First-principles data

Within HSE12, a neutral lanthanum-on-aluminum antisite defect (LaAl) in calcium lanthanum aluminum nitride Ca$_{2}$LaAlN (P4/mmm) (30-atom cell) is found to have a mean density of states in a window of roughly ±0.4 eV centred on E$_{F}$ of 0.373 states/eV per atom.
the cadmium mercury oxide Cd$_{2}$HgO$_{3}$ (R-3m) was studied in BEEF-vdW, where its volume per atom equals 16.2 Å3/atom.
Within BLYP, the (0 1 0) facet of intermetallic SrZn$_{2}$InGa (Imm2) (8.7 Å film) (remark: doubtful: it includes the strain energy of another functional's geometry) is found to have a γ$_{surf}$ of 0.59 J/m².
Within TM, a neutral hafnium monovacancy (VHf) in hafnium tin sulfide Hf$_{2}$Sn$_{3}$S$_{10}$ (P-3m1) (45-atom cell) is found to have a calculated largest energy gap near the Fermi level of 0.932 eV and a calculated E$_{LUMO}$ − E$_{HOMO}$ of 0.932 eV.
Within PET-OMat-S (machine-learned potential), Hf$_{2}$ZrNi$_{4}$Ge$_{2}$Si$_{2}$ (Imm2) is found to have a polycrystalline shear modulus in the Voigt-Reuss-Hill approximation of 88.42 GPa, a VRH Young's modulus of 224.0 GPa, a highest zone-center phonon frequency of the computed cell of 395.7 cm-1, an energy relative to the composition-weighted average of Zr$_{3}$Ni$_{4}$Ge$_{2}$Si$_{2}$ and Hf$_{3}$Ni$_{4}$Ge$_{2}$Si$_{2}$ in their Immm forms of 6.354 meV per atom, a Hill-averaged Poisson ratio of 0.267 and a longitudinal acoustic velocity (polycrystalline average) of 5.508 km s⁻¹.
Iron on the mercury site (FeHg) in Cu$_{2}$HgSiSe$_{4}$ (Pmn2$_{1}$) (1 in 4) was studied in DFT-HSE06, where its substitution energy equals -0.71 eV.
A free-standing 2D crystal of ordered YOBr$_{0.5}$I$_{0.5}$ (P4mm) (1 layer) was studied in r2SCAN+D3(BJ), where its ionization potential equals 6.50 eV.
Arsenic on the tellurium site (AsTe) (next to 4 Pb and 2 Sn) in Pb$_{3}$SnSe$_{2}$Te$_{2}$ (P1) (1 in 8) was studied in DFT-r2SCAN (remark: doubtful: it includes the strain energy of another functional's geometry), where its substitution energy equals 1.03 eV.
Within DFT-r2SCAN, a neutral interstitial oxygen atom (O$_{\mathrm{i}}$) in calcium scandium platinum silicide Ca$_{2}$ScPt$_{4}$Si$_{3}$ (C222) (30-atom cell, from the pure elements) (remark: doubtful: it includes the strain energy of another functional's geometry) is found to have a formation energy E$_{f}$ of -3.08 eV.
Within DFT-PBEsol, RuPt2 (I4/mmm) is found to have a mean density of states in a window of roughly ±0.4 eV centred on E$_{F}$ of 1.328 states/eV per atom.
Within DFT-PBEsol, Ta2Nb2CN3 (P-3m1) is found to have a mean density of states in a window of roughly ±0.4 eV centred on E$_{F}$ of 0.368 states/eV per atom, a polycrystalline shear modulus in the Voigt-Reuss-Hill approximation of 146.5 GPa, a VRH Young's modulus of 381.5 GPa, an elastic stiffness c11 of 494.6 GPa, an elastic stiffness c12 of 165.4 GPa and an elastic stiffness c13 of 275.0 GPa.
Within WC, the barium gallium oxide BaGa$_{2}$O$_{4}$ (P6$_{3}$22) (remark: doubtful: it includes the strain energy of another functional's geometry) is found to have a formation energy per atom of -2.12 eV atom⁻¹.